## CH2NH2 adsorbed on Al/Ir-terminated IrAl(110)
rev-vdW-DF2 results
net adsorbate charge (Bader partitioning of the electron density): -0.32 e
ΔΦ_ads at an area of 1.02 nm² per adsorbate: -0.86 eV
highest-frequency harmonic mode of the adsorbate: 3396 cm⁻¹

## SiMe3(OEt) adsorbed on amorphous SiO2 with 4.1 OH per nm², coverage 0.69 per nm², intact
r²SCAN+rVV10 results
remark: one small patch, and a learned potential made the glass; the surface is metastable, as it has a lower form
Bader net charge on the adsorbed molecule or its fragments: 0.05 e
shift in the local vacuum level above the surface upon adsorption: -0.25 eV

## CH₂NH₂_ads on rhodium (111)
rev-vdW-DF2 results
net adsorbate charge (Bader partitioning of the electron density): 0.06 e
ΔΦ_ads at an area of 1.01 nm² per adsorbate: -0.93 eV
highest-frequency harmonic mode of the adsorbate: 3426 cm⁻¹

## Ta(NMe2)5 adsorbed on bare monoclinic ZrO2(-111), coverage 0.75 per nm², intact
r²SCAN+rVV10 results
remark: partly dissociated, with a bond stretched by over 18%
Bader net charge on the adsorbed molecule or its fragments: 0.02 e
shift in the local vacuum level above the surface upon adsorption: -0.89 eV

## TiBr4 adsorbed on amorphous Al2O3 with 7.2 OH per nm², coverage 0.90 per nm², intact
r²SCAN+rVV10 results
remark: partly dissociated, with a bond stretched by over 18%; one small patch, and a learned potential made the glass; the surface is metastable, as it has a lower form; a bond of the surface opens
Bader net charge on the adsorbed molecule or its fragments: -0.21 e
shift in the local vacuum level above the surface upon adsorption: 1.18 eV

## AlMe3 adsorbed on fluorinated bixbyite In2O3(111), with 3.4 bridging F per nm², coverage 0.56 per nm², intact
r²SCAN+rVV10 results
remark: at best metastable, as a reacted form is lower in r2SCAN+rVV10
Bader net charge on the adsorbed molecule or its fragments: 0.26 e
shift in the local vacuum level above the surface upon adsorption: -0.04 eV

## SiH3SiH2 adsorbed on Mo(321)
rev-vdW-DF2 results
remark: an adsorbate has partly split; some starts fell apart, so it may be short-lived
net adsorbate charge (Bader partitioning of the electron density): -0.91 e
ΔΦ_ads at an area of 1.11 nm² per adsorbate: 0.08 eV
highest-frequency harmonic mode of the adsorbate: 2113 cm⁻¹

## Co₂(CO)₈ adsorbed on the clean Cu(111) surface, coverage 1.14 per nm², intact
r²SCAN+rVV10 results
remark: at best metastable, as a reacted form is lower in r2SCAN+rVV10
Bader net charge on the adsorbed molecule or its fragments: -0.85 e
work function shift upon adsorption: 0.23 eV

## CH3NCH adsorbed on Si-terminated Mo5Si3(110)
rev-vdW-DF2 results
net adsorbate charge (Bader partitioning of the electron density): -1.06 e
ΔΦ_ads at an area of 1.01 nm² per adsorbate: -0.60 eV
highest-frequency harmonic mode of the adsorbate: 3033 cm⁻¹

## Pt(CH₃)₃/PtSi(011), Si-terminated, axes b < a < c
rev-vdW-DF2 results
remark: some starts fell apart, so it may be short-lived
net adsorbate charge (Bader partitioning of the electron density): -0.36 e
ΔΦ_ads at an area of 1.58 nm² per adsorbate: -0.19 eV
highest-frequency harmonic mode of the adsorbate: 3061 cm⁻¹

## EtCOOH adsorbed on Si(100)-(2×1), with one Cl on each dimer atom, coverage 0.85 per nm², intact
r²SCAN+rVV10 results
remark: at best metastable, as a reacted form is lower in r2SCAN+rVV10
Bader net charge on the adsorbed molecule or its fragments: 0.00 e
shift in the local vacuum level above the surface upon adsorption: -0.02 eV

## C₂H₆ on the Ru(0001) surface covered by one monolayer of H occupying fcc threefold hollows, coverage 0.99 per nm², intact
r²SCAN+rVV10 results
Bader net charge on the adsorbed molecule or its fragments: -0.01 e
work function shift upon adsorption: -0.07 eV

## NH₃ on hydroxylated wurtzite-phase ZnO(0001) carrying 5.6 μ-OH groups per nm², coverage 0.92 per nm², intact
r²SCAN+rVV10 results
remark: the slab has an unscreened polarization field; a bond of the surface opens
Bader net charge on the adsorbed molecule or its fragments: 0.10 e
shift in the local vacuum level above the surface upon adsorption: 0.97 eV

## aniline adsorbed on aminated monoclinic HfO2(001), with 3.8 bridging NH2 and 3.8 bridging OH per nm², coverage 0.95 per nm², intact
r²SCAN+rVV10 results
remark: the surface is metastable, as it has a lower form
Bader net charge on the adsorbed molecule or its fragments: 0.04 e
shift in the local vacuum level above the surface upon adsorption: -0.33 eV

## benzotriazole adsorbed on bare TiN(100), coverage 0.86 per nm², intact
r²SCAN+rVV10 results
remark: the program warned about an electronic state
Bader net charge on the adsorbed molecule or its fragments: -0.49 e
work function shift upon adsorption: -0.28 eV

## Hf(HCl)(NH)Cl2 adsorbed on Hf/N-terminated HfN(100)
rev-vdW-DF2 results
net adsorbate charge (Bader partitioning of the electron density): -0.68 e
ΔΦ_ads at an area of 1.03 nm² per adsorbate: 0.03 eV
highest-frequency harmonic mode of the adsorbate: 3436 cm⁻¹

## CH3C(C)CH adsorbed on Ni(111)
rev-vdW-DF2 results
net adsorbate charge (Bader partitioning of the electron density): -0.68 e
ΔΦ_ads at an area of 0.85 nm² per adsorbate: -0.71 eV
highest-frequency harmonic mode of the adsorbate: 3026 cm⁻¹

## W(CH₂) adsorbed on the Si-terminated (112) surface of tetragonal WSi₂
rev-vdW-DF2 results
net adsorbate charge (Bader partitioning of the electron density): -0.65 e
ΔΦ_ads at an area of 1.24 nm² per adsorbate: -0.21 eV
highest-frequency harmonic mode of the adsorbate: 3007 cm⁻¹

## Ni-terminated δ-Ni₂Si(100) (axes b < a < c) with adsorbed cyclo[C(CH₂CH₃)CH₂CH₂CH₂CH₂]
rev-vdW-DF2 results
net adsorbate charge (Bader partitioning of the electron density): -0.06 e
ΔΦ_ads at an area of 1.05 nm² per adsorbate: -1.07 eV
highest-frequency harmonic mode of the adsorbate: 3024 cm⁻¹

## MoCl₂(ads) on the mixed Mo–Si termination of tetragonal MoSi₂(110)
rev-vdW-DF2 results
net adsorbate charge (Bader partitioning of the electron density): -0.69 e
ΔΦ_ads at an area of 1.25 nm² per adsorbate: 0.09 eV
highest-frequency harmonic mode of the adsorbate: 335 cm⁻¹

## RuCp2 adsorbed on bare Ge(100), with buckled dimers (p(2×2)), coverage 0.78 per nm², intact
r²SCAN+rVV10 results
remark: partly dissociated, with a bond stretched by over 18%
Bader net charge on the adsorbed molecule or its fragments: -0.22 e
shift in the local vacuum level above the surface upon adsorption: -1.09 eV

## CHCHCHCHCHC adsorbed on C49 TiSi₂(021) with Si termination (a < c < b setting)
rev-vdW-DF2 results
net adsorbate charge (Bader partitioning of the electron density): -3.20 e
ΔΦ_ads at an area of 1.36 nm² per adsorbate: -0.58 eV
highest-frequency harmonic mode of the adsorbate: 3068 cm⁻¹

## SiH₃SiH₂/NiSi(111) (Ni/Si termination, acac precoverage 1.9 × 10¹⁴ cm⁻²), 1.54 nm² cell, acac: acetylacetonate
rev-vdW-DF2 results
net adsorbate charge (Bader partitioning of the electron density): -0.05 e
adsorbate-induced work function change: 0.10 eV
highest-frequency harmonic mode of the adsorbate: 2155 cm⁻¹

## Mo(NMe2)4 adsorbed on bare Co(0001), coverage 0.68 per nm², intact
r²SCAN+rVV10 results
Bader net charge on the adsorbed molecule or its fragments: 0.00 e
work function shift upon adsorption: -1.53 eV
modulus of the adsorbate's Hirshfeld-projected spin magnetic moment: 0.29 Bohr magnetons

## CF₃_ads on platinum (111)
rev-vdW-DF2 results
net adsorbate charge (Bader partitioning of the electron density): -0.20 e
ΔΦ_ads at an area of 1.29 nm² per adsorbate: 0.20 eV
highest-frequency harmonic mode of the adsorbate: 1013 cm⁻¹

## Ir(CH₂CCH₂)(CO)₃_ads on iridium (111)
rev-vdW-DF2 results
remark: some starts fell apart, so it may be short-lived
net adsorbate charge (Bader partitioning of the electron density): -0.41 e
ΔΦ_ads at an area of 1.61 nm² per adsorbate: 0.00 eV
highest-frequency harmonic mode of the adsorbate: 3018 cm⁻¹

## Co(tmeda) adsorbed on Si-terminated CoSi2(111) precovered with 16.1 Si per nm², 1.12 nm² cell, tmeda: tetramethylethylenediamine
rev-vdW-DF2 results
net adsorbate charge (Bader partitioning of the electron density): -0.31 e
adsorbate-induced work function change: -2.05 eV
highest-frequency harmonic mode of the adsorbate: 3049 cm⁻¹

## SiHF2 adsorbed on Si-terminated MnP-type RhSi(011) (axes b < a < c)
rev-vdW-DF2 results
net adsorbate charge (Bader partitioning of the electron density): 0.18 e
ΔΦ_ads at an area of 1.58 nm² per adsorbate: 0.22 eV
highest-frequency harmonic mode of the adsorbate: 1454 cm⁻¹

## CHOH(ads) on RuAl(100) with Al termination
rev-vdW-DF2 results
net adsorbate charge (Bader partitioning of the electron density): -1.37 e
ΔΦ_ads at an area of 1.07 nm² per adsorbate: -0.12 eV
highest-frequency harmonic mode of the adsorbate: 3595 cm⁻¹

## EtCOOH adsorbed on bare W(110), coverage 0.88 per nm², intact
r²SCAN+rVV10 results
Bader net charge on the adsorbed molecule or its fragments: -1.08 e
work function shift upon adsorption: -0.75 eV

## Ti(OiPr)4 adsorbed on β-Si3N4(0001) with 6.0 OH and 6.0 NH per nm², coverage 0.67 per nm², intact
r²SCAN+rVV10 results
remark: the surface is metastable, as it has a lower form
Bader net charge on the adsorbed molecule or its fragments: 0.08 e
shift in the local vacuum level above the surface upon adsorption: -1.58 eV

## Mo(HBr)(NH₂)Br* on the Mo/N-terminated β-Mo₂N(001) surface
rev-vdW-DF2 results
remark: some starts fell apart, so it may be short-lived
net adsorbate charge (Bader partitioning of the electron density): -0.44 e
ΔΦ_ads at an area of 1.08 nm² per adsorbate: -0.63 eV
highest-frequency harmonic mode of the adsorbate: 3400 cm⁻¹